Simulation summary

When Nb5Si3 (pentaniobium trisilicide) in I4/mcm, tetragonal is calculated with r2SCAN meta-GGA, the formation energy is -0.74 eV per atom. Measurements on it find a formation enthalpy of -486 kJ/mol (298 K). When NdTm3S6 in P21/m, monoclinic is calculated with r2SCAN meta-GGA, the formation energy is -2.42 eV per atom. We ran r2SCAN meta-GGA on tugtupite (Na4BeAlSi4O12Cl) and found that its formation energy is -2.84 eV per atom. We ran r2SCAN+rVV10 on Al2Si2O5(OH)4 in P1, triclinic and found that its formation energy is -2.46 eV per atom. In the lab, it shows a formation enthalpy of -4109.6 kJ/mol (kaolinite, 298.15 K). We ran r2SCAN meta-GGA on Er2Be2GeO7 in P-421m, tetragonal and found that its formation energy is -3.16 eV per atom. We ran r2SCAN meta-GGA on ZnHfO3 in R-3c, rhombohedral and found that its formation energy is -2.86 eV per atom. When NaYSe2 in R-3m, rhombohedral is calculated with r2SCAN+rVV10, the formation energy is -2.00 eV per atom. When BiU2N2 in I4/mmm, tetragonal is calculated with r2SCAN meta-GGA, the formation energy is -1.41 eV per atom.